Calculated properties

r²SCAN+D3(BJ) run on PtZrS4 (P2/m), (100) biaxial strain, ε = +2% finished: longest Zr bond length in the first coordination shell = 2.573 Å, perpendicular strain ε_⊥ along the (100) normal = -1.712 %
DFT (r2SCAN) run on TiZrHf2Si4 (Pm), uniaxial strain ε = -1.5% along [100] finished: longest Zr bond length in the first coordination shell = 2.881 Å, avg. transverse strain ε_T = 0.356 %
DFT (r2SCAN) run on Ba2YZrO6 (C2/m), at 10 GPa finished: longest Zr bond length in the first coordination shell = 2.065 Å, dilatation ΔV/V = -6.850 %
r²SCAN+rVV10 run on ZrTaMo2S8 (Pmm2) finished: longest Zr bond length in the first coordination shell = 2.595 Å
DFT (r2SCAN) run on Co4TiZr3Ge4 (Pm), uniaxial strain ε = +2.4% along [100] finished: longest Zr bond length in the first coordination shell = 3.456 Å, avg. transverse strain ε_T = -0.598 %
DFT (r2SCAN) run on CuCo3Zr8 (C222), (010) biaxial strain, ε = -1% finished: longest Zr bond length in the first coordination shell = 3.474 Å, perpendicular strain ε_⊥ along the (010) normal = 1.419 %
DFT (r2SCAN) run on Zn2MoTi2Zr (Cmmm), uniaxial strain ε = +3% along [001] finished: longest Zr bond length in the first coordination shell = 3.396 Å, avg. transverse strain ε_T = -1.262 %
HSE06+D3 run on zirconium trisulfide (P21/m), uniaxial strain ε = -0.75% along [001] finished: longest Zr bond length in the first coordination shell = 2.715 Å, avg. transverse strain ε_T = 0.049 %
r²SCAN+D3(BJ) run on ordered Zr0.5Ti0.5Se2 (P2/m), (001) biaxial strain, ε = -3% finished: longest Zr bond length in the first coordination shell = 2.672 Å, perpendicular strain ε_⊥ along the (001) normal = 1.013 %
hybrid DFT (HSE06) run on orthorhombic calcium zirconate (Pnma), (010) biaxial strain, ε = +2.4% finished: longest Zr bond length in the first coordination shell = 2.137 Å, perpendicular strain ε_⊥ along the (010) normal = -1.313 %
DFT (r2SCAN) run on ordered Hf0.125Zr0.875 (Immm) finished: longest Zr bond length in the first coordination shell = 3.350 Å
DFT (r2SCAN) run on NbTaZr2Ge2 (Immm), (001) biaxial strain, ε = -1.2% finished: longest Zr bond length in the first coordination shell = 2.820 Å, perpendicular strain ε_⊥ along the (001) normal = 0.630 %
DFT (r2SCAN) run on Pd2ZrMg (Cmmm), (100) biaxial strain, ε = +1.5% finished: longest Zr bond length in the first coordination shell = 3.441 Å, perpendicular strain ε_⊥ along the (100) normal = -1.685 %